crystal & space group & theory & remark & result \\
\hline
In1 Mg2 Sb1 Te2 & P63mc, #186 & G₀W₀@r²SCAN (with r²SCAN's spin-orbit coupling added) & - & calculated least direct gap by G0W0 with spin-orbit coupling 1.38 eV; calculated excess of the least direct gap over the band gap by G0W0 with spin-orbit coupling 0.00 eV \\
Cd1 Cl4 O2 Tm2 & P-3m1, #164 & r²SCAN+D4 & 4f moments left out & magnetic moment 0.00 μB per atom \\
Mo1 O6 Sb2 & Aea2, #41 & DFT-HSE06 & - & calculated least direct gap 2.62 eV \\
(310) N12 W4 Zr3 surface & P4/nbm, #125 & DFT-r2SCAN & - & surface energy 1.29 J/m² \\